DFT results

Sc(OH)Br2·5H2O (P-1) | r2SCAN with spin–orbit coupling | valence spin splitting: 0.00 meV | valence spin splitting coefficient α: 0.00 eV Å | conduction spin splitting: 0.00 meV | conduction spin splitting coefficient α: 0.00 eV Å
TlCdBr3 (Pnma) | r2SCAN+rVV10 | elastic constant (C11): 32.4 GPa | elastic constant (C12): 22.3 GPa | elastic constant (C13): 21.3 GPa | elastic constant (C22): 44.5 GPa | elastic constant (C23): 20.7 GPa | elastic constant (C33): 42.1 GPa
strontium titanium iridium oxide (SrTiIrO₆) (P312, trigonal) | r²SCAN | theoretical band gap: 0.91 eV
ScHfPd4Ga2 (P-6m2) | r²SCAN | plasma frequency: 4.68 eV | rms Fermi velocity: 5.05 ×10⁵ m/s | resistivity times mean free path: 12.1 ×10⁻¹⁶ Ω m² | lowest plasma frequency: 3.27 eV | highest plasma frequency: 5.25 eV | resistivity times mean free path along best axis: 9.94 ×10⁻¹⁶ Ω m²
gold indium germanide (Au₄In₃Ge) (Pmm2, orthorhombic) | r²SCAN | mean Bader basin volume (Au): 22.9 Å³ | mean Bader basin volume (In): 18.2 Å³ | mean Bader basin volume (Ge): 17.8 Å³
Nb₃O₂Cl₅ (Pnnm, orthorhombic) | r2SCAN shifted to the HSE06 gap | refractive index at 589 nm (along a): 2.73 | refractive index at 589 nm (along b): 2.48 | refractive index at 589 nm (along c): 2.80
Fe-Rh compound Fe₄Rh₃ (I4/mmm, tetragonal) | r²SCAN | plasma frequency: 5.43 eV | rms Fermi velocity: 5.11 ×10⁵ m/s | resistivity times mean free path: 10.8 ×10⁻¹⁶ Ω m² | lowest plasma frequency: 4.79 eV | highest plasma frequency: 5.72 eV | resistivity times mean free path along best axis: 8.85 ×10⁻¹⁶ Ω m²
lanthanum zinc silicide (La₃Zn₃Si₂) (Cmcm, orthorhombic) | r²SCAN | states at the Fermi level per eV per atom of its element (La 5d): 0.96 | states at the Fermi level per eV per atom of its element (La 4f): 0.061 | states at the Fermi level per eV per atom of its element (Zn 3d): 0.011 | states at the Fermi level per eV per atom of its element (Si 3p): 0.14
calcium bismuth oxide (Ca₆Bi₃O) (Cmc2₁, orthorhombic) | r2SCAN+rVV10 | electrons per atom (filled shells, Bi 6s): 1.8 | band centre from the Fermi level (filled shells, Bi 6s): -11.28 eV | electrons per atom (filled shells, Bi 6p): 4.9 | band centre from the Fermi level (filled shells, Bi 6p): -2.69 eV | electrons per atom (filled shells, O 2p): 5.4 | band centre from the Fermi level (filled shells, O 2p): -5.11 eV
Hf-Ni-Ir-Ga compound Hf₃Ni₂IrGa₃ (P6̄2m, hexagonal) | r²SCAN | interband ε2 (3 eV): 16 | interband ε2 (5 eV): 11
Hf₂MoO₄(PO₄)₂ (Pbcn, orthorhombic) | HSE | theoretical band gap: 4.79 eV
Ti-V-Mn compound TiV₂Mn₃ (P4/mmm, tetragonal) | r²SCAN | log moment slope with log volume: 3.24 | hydrostatic bulk modulus: 55.4 GPa